formula  space group  case  method  remark  result  experiment
rhombohedral MnAl₂TiO₆  R3, rhombohedral  +1% (0001) biaxial strain, out-of-plane dimension fixed  rigid-ion Morse (force field)  not the ground state  energy relative to the unstrained cell 2.974 meV/atom; mean in-plane stress, positive in tension 4.812 GPa  -
trigonal Al₃B₃N₃SbP₂  P31m, trigonal  biaxially strained by +0.75% in the (0001) plane  DD-r2SCANH  -  calculated band gap 1.43 eV  -
Rb2VBr5  I4mm  -1.6% uniaxial strain along [001]  mBEEF  doubtful: the average over energy may be far from the value at the Fermi level itself, and can even change the other way  density of states within about 0.2 eV of the Fermi level 0.697 states/eV per atom  -
Ag2Cd2InGa  Pm  +3.6% biaxial strain in the (001) plane, other dimensions held  optB88-vdW  -  calculated band gap 0.00 eV  -
Fe2NiSn3  Cmmm  -  PET-OMat-S (machine-learned potential)  -  bulk modulus 98 GPa  -
monoclinic WCr₁₀  C2/m, monoclinic  biaxially strained by +0.5% in the (010) plane  HSEsol  -  calculated band gap 0.00 eV  -
SrCrO2  P4/mmm  -  PBEsol  -  magnetic moment 0.00 μB per atom  -
tetragonal Fe₄MnGa₅  P4/mmm, tetragonal  -  rev-vdW-DF2  -  density of states within about 0.2 eV of the Fermi level 1.027 states/eV per atom; spin polarisation near the Fermi level -66.75 %; largest spin moment on one atom 2.210 μB  -
double perovskite Ba₂MoNiO₆  -  -  HSE06  not the ground state  magnetic moment 0.20 μB per atom  -
Cs2PdZnBr6  I4/mmm  -  r2SCAN  -  median energy of the optical transitions 6.259 eV  -
tetragonal ScPtAu₂  P4/mmm, tetragonal  cell parameters taken from ScPtPd₂  r2SCAN+SOC  -  density of states within about 0.2 eV of the Fermi level 0.756 states/eV per atom  -
tetragonal TaPdAg  I4mm, tetragonal  -  MACE-MPA-0 (machine-learned potential)  doubtful: the cell is unstable against strain in DFT  elastic constant C11 189.9 GPa; elastic constant C12 203.7 GPa; elastic constant C13 137.5 GPa; elastic constant C33 342.0 GPa; elastic constant C44 88.32 GPa  -
infinite-layer SrCuO2  P4/mmm  -  optB88-vdW  -  volume 13.4 Å³ per atom  -
Cs2Hg2Br2I3Cl  Pm  -0.8% uniaxial strain along [001]  r2SCAN  doubtful  hole mass (harmonic mean over directions) 1.924 m_e  -
orthorhombic Hf₂Rh₂Zn  Immm, orthorhombic  -  SevenNet-l3i5 (machine-learned potential)  without LO-TO splitting  highest zone-center phonon 245 cm⁻¹  -
trigonal Hf₃Ta₂TiN₆  P3m1, trigonal  -  HSE06  doubtful: it includes the strain energy of another functional's geometry  formation energy -1.61 eV per atom  -
BaSrSc2F10  C2  -  HSE06  -  calculated band gap 9.02 eV  -
chalcopyrite zinc tin phosphide  -  biaxially strained by -1% in the (001) plane  GLLB-SC  -  calculated band gap 1.66 eV  unstrained ZnSnP2 (I-42d): band gap = 1.66 eV (298 K, direct)
rhombohedral Hg₂Mg₅S₄Se₃  R3m, rhombohedral  biaxially strained by +4.5% in the (112̄0) plane  r2SCAN  -  energy relative to the unstrained cell 26.36 meV/atom; mean in-plane stress, positive in tension 3.818 GPa  -
tetragonal cadmium aluminate (CdAl₂O₄)  P4̄2m, tetragonal  cell parameters taken from CdGa₂O₄  MACE-MPA-0 (machine-learned potential)  -  bulk modulus 78 GPa  -
rhombohedral CrCoF₆  R3̄, rhombohedral  -  r2SCAN  -  formation energy -2.63 eV per atom  -
monoclinic Sc₂ZrTaN₄  P2/m, monoclinic  [001] axis strained uniaxially by +2.25%  PBEsol  -  density of states within about 0.2 eV of the Fermi level 0.268 states/eV per atom; energy relative to the unstrained cell 6.548 meV/atom; uniaxial stress, positive in tension 8.514 GPa  -
triclinic MgGaBSe₂STe  P1, triclinic  -  PET-MAD-S 1.6 (machine-learned potential)  -  formation energy -0.66 eV per atom  -
cubic CuSnSb  F4̄3m, cubic  -  PET-OMAD-S (machine-learned potential)  -  longitudinal speed of sound in a polycrystal 3.333 km/s; transverse speed of sound in a polycrystal 1.040 km/s; elastic Debye temperature 124.9 K  -
trigonal HfWSe₄  P3̄m1, trigonal  -  r2SCAN+rVV10  -  calculated band gap 0.00 eV  -
monoclinic Mg₄Te₂I₃Br  Cm, monoclinic  -  HSE06+D3(BJ)  -  volume 28.5 Å³ per atom  -
CrSi  P21/c  -1% uniaxial strain along [100]  PBEsol  -  density of states within about 0.2 eV of the Fermi level 0.672 states/eV per atom; energy relative to the unstrained cell 1.376 meV/atom; uniaxial stress, positive in tension -3.904 GPa  -
hexagonal AgCu₅  P6̄2m, hexagonal  -  BLYP  -  density of states within about 0.2 eV of the Fermi level 0.306 states/eV per atom; shear modulus (Hill average) 32.65 GPa; Young's modulus (Hill average) 90.00 GPa; elastic constant C11 160.7 GPa; elastic constant C12 110.0 GPa; elastic constant C13 91.08 GPa  -
tetragonal Hf₄FeZn₃  P4/mmm, tetragonal  AFM, alternating (001) planes  PBEsol  -  lattice constant a 3.195 Å; lattice constant c 13.08 Å; density 12.01 g/cm³; mean distance to the nearest neighbour 2.770 Å  -
Cd2FeHgTe4  Pmm2  +1.5% uniaxial strain along [010]  BEEF-vdW  -  largest spin moment on one atom 3.215 μB  -
rhombohedral Ta₅Cr₂  R3̄m, rhombohedral  biaxially strained by +1.5% in the (0001) plane  r2SCAN  -  density of states within about 0.2 eV of the Fermi level 1.004 states/eV per atom; energy relative to the unstrained cell 7.102 meV/atom; mean in-plane stress, positive in tension 4.702 GPa  -
cubic ZnIn₂  Fm3̄m, cubic  -  HSE06  without LO-TO splitting  highest zone-center phonon 134 cm⁻¹  -